According to optB86b-vdW, VCo<sub>3</sub> [No. 194] has a spin moment of V of 0.00 μB and a spin moment of Co of 0.00 μB.
According to optB88-vdW, D022 vanadium trialuminide [No. 139] has a spin moment of V of 0.00 μB.